{"compound": "Ca2CoTeO6", "space_group": "P21/c", "system": "neutral O vacancy (site 3 of 3), 40-atom cell", "method": "HSE06 hybrid DFT", "calculated maximum bandgap in the neighbourhood of the Fermi energy [eV]": 2.862, "calculated energy gap between occupied and unoccupied states [eV]": 2.862, "net spin magnetic moment per cell [μB]": 12, "maximum local spin moment [μB]": 2.707}
{"compound": "Pb4SnS3Se2", "space_group": "#8", "method": "r2SCAN meta-GGA", "remark": "doubtful", "directional harmonic mean hole mass ⟨1/mh*⟩⁻¹ [m0]": 0.188}